We ran r2SCAN+rVV10 on a single F adatom on the adsorbate-free W-terminated WC(0001) face and found that its distance to the nearest W atom (at its lowest site) is 2.20 Å, its height above the clean surface's outermost atom (at its lowest site) is 1.39 Å, its Bader charge (at its lowest site) is -0.74 e and its magnitude of its Hirshfeld spin moment (at its lowest site) is 0.00 μB.